Calculated properties

When Ca15 O32 Ru1 [I4/mmm, tetragonal] is calculated with r2SCAN, the mass density is 3.51 g/cm³, the E_hull (compound itself excluded from the hull) is 212 meV/atom and the E_coh per atom is 4.59 eV/atom.
When MgSeO3·3H2O [P213, cubic] is calculated with r2SCAN, the mass density is 2.53 g/cm³, the E_hull (compound itself excluded from the hull) is 18 meV/atom and the E_coh per atom is 3.83 eV/atom.
We ran r2SCAN on Cu2 O15 Si7 [P21, monoclinic] and found that its mass density is 3.10 g/cm³ and its E_coh per atom is 6.13 eV/atom.
We ran r2SCAN on Bi1 O56 P16 Tl31 [P1, triclinic] and found that its mass density is 7.36 g/cm³, its E_hull (compound itself excluded from the hull) is 29 meV/atom and its E_coh per atom is 4.46 eV/atom.
We ran r2SCAN on Ge7 Nb4 Ni3 [F222, orthorhombic] and found that its mass density is 8.33 g/cm³, its E_hull (compound itself excluded from the hull) is 80 meV/atom, its E_coh per atom is 5.10 eV/atom and its electronic density of states at the Fermi level N(E_F) is 0.50 per eV per atom.
We ran r2SCAN+rVV10 on copper indium telluride [I-42d, tetragonal] and found that its mass density is 6.03 g/cm³, its E_hull (compound itself excluded from the hull) is -29 meV/atom and its E_coh per atom is 3.26 eV/atom. Experimentally, it has a density of 6.1 g/cm³ (chalcopyrite) and a cohesive energy of 2.78 eV per atom (mass spectrometry).
We ran r2SCAN on As1 Pd3 S5 [P212121, orthorhombic] and found that its mass density is 5.55 g/cm³, its E_hull (compound itself excluded from the hull) is 42 meV/atom, its E_coh per atom is 3.65 eV/atom and its electronic density of states at the Fermi level N(E_F) is 0.25 per eV per atom.
We ran r2SCAN+rVV10 on Ba4 O5 Rb2 [P-3m1, trigonal] and found that its mass density is 5.37 g/cm³, its E_hull (compound itself excluded from the hull) is 25 meV/atom and its E_coh per atom is 4.60 eV/atom.
When zirconium [P63/mmc, hexagonal] is calculated with r2SCAN, the mass density is 6.42 g/cm³, the E_hull (compound itself excluded from the hull) is 68 meV/atom, the E_coh per atom is 5.62 eV/atom and the electronic density of states at the Fermi level N(E_F) is 1.46 per eV per atom. Measurements on Zr (hcp, P63/mmc) find a density of 6.53 g/cm³ (293 K). Measurements on Zr (hexagonal, P63/mmc) find a cohesive energy of 6.25 eV per atom.
When L12 Pt3In [Pm-3m] is calculated with r2SCAN, the mass density is 17.97 g/cm³, the E_hull (compound itself excluded from the hull) is -38 meV/atom, the E_coh per atom is 5.29 eV/atom and the electronic density of states at the Fermi level N(E_F) is 0.78 per eV per atom. As measured, it has a density of 18.33 g/cm³ (yixunite).
When CeCmO4 [I41/amd, tetragonal] is calculated with r2SCAN, the mass density is 9.44 g/cm³, the E_hull (compound itself excluded from the hull) is 8 meV/atom and the E_coh per atom is 6.55 eV/atom.
When NaTaSe2 [P63/mmc] is calculated with r2SCAN, the mass density is 7.45 g/cm³, the E_hull (compound itself excluded from the hull) is 15 meV/atom and the E_coh per atom is 4.60 eV/atom.
When Cl47 Gd1 Pb7 Se1 Th8 [P1, triclinic] is calculated with r2SCAN+rVV10, the mass density is 4.82 g/cm³, the E_hull (compound itself excluded from the hull) is 66 meV/atom and the E_coh per atom is 4.36 eV/atom.
When Ag1 Al1 La1 O6 Ta1 [P4/nmm, tetragonal] is calculated with r2SCAN, the mass density is 7.90 g/cm³, the E_hull (compound itself excluded from the hull) is 47 meV/atom and the E_coh per atom is 6.48 eV/atom.
When B1 Cd2 Fe3 [P4132, cubic] is calculated with r2SCAN, the mass density is 8.36 g/cm³, the E_hull (compound itself excluded from the hull) is 386 meV/atom, the E_coh per atom is 3.45 eV/atom and the electronic density of states at the Fermi level N(E_F) is 0.37 per eV per atom.
We ran r2SCAN+rVV10 on Rh4 Te4 Ti3 [I-42m, tetragonal] and found that its mass density is 7.87 g/cm³, its E_hull (compound itself excluded from the hull) is -70 meV/atom and its E_coh per atom is 5.19 eV/atom.
When Mn2 O9 Sr3 Ti1 [P-3m1, trigonal] is calculated with r2SCAN, the mass density is 5.58 g/cm³, the E_hull (compound itself excluded from the hull) is 10 meV/atom and the E_coh per atom is 5.71 eV/atom.
When In2 La1 Ni2 [C2/m, monoclinic] is calculated with PBEsol, the mass density is 8.09 g/cm³, the E_hull (compound itself excluded from the hull) is 4 meV/atom and the electronic density of states at the Fermi level N(E_F) is 0.60 per eV per atom.
We ran r2SCAN on B1 scandium antimonide and found that its mass density is 5.44 g/cm³, its E_hull (compound itself excluded from the hull) is -221 meV/atom, its E_coh per atom is 4.39 eV/atom and its electronic density of states at the Fermi level N(E_F) is 0.14 per eV per atom. In the lab, it shows a cohesive energy of 774 kJ/mol (heats of formation).
We ran r2SCAN+rVV10 on Hf3 N6 Sc2 [R-3m, rhombohedral] and found that its mass density is 9.38 g/cm³, its E_hull (compound itself excluded from the hull) is 209 meV/atom, its E_coh per atom is 7.06 eV/atom and its electronic density of states at the Fermi level N(E_F) is 0.19 per eV per atom.
When ordered In0.5Ga0.5Te [R3m, rhombohedral] is calculated with r2SCAN+rVV10, the mass density is 5.50 g/cm³, the E_hull (compound itself excluded from the hull) is 25 meV/atom and the E_coh per atom is 3.06 eV/atom.
When Ti4C3Te [P63/mmc] is calculated with r2SCAN, the mass density is 5.89 g/cm³, the E_hull (compound itself excluded from the hull) is 94 meV/atom, the E_coh per atom is 6.34 eV/atom and the electronic density of states at the Fermi level N(E_F) is 0.31 per eV per atom.
When B30 Ba7 [P4/mmm, tetragonal] is calculated with r2SCAN, the mass density is 4.29 g/cm³, the E_hull (compound itself excluded from the hull) is 33 meV/atom, the E_coh per atom is 5.85 eV/atom and the electronic density of states at the Fermi level N(E_F) is 0.06 per eV per atom.
When Li1 N1 S25 Ta4 Ti9 [P3, trigonal] is calculated with r2SCAN, the mass density is 4.08 g/cm³, the E_hull (compound itself excluded from the hull) is 16 meV/atom, the E_coh per atom is 5.28 eV/atom and the electronic density of states at the Fermi level N(E_F) is 0.36 per eV per atom.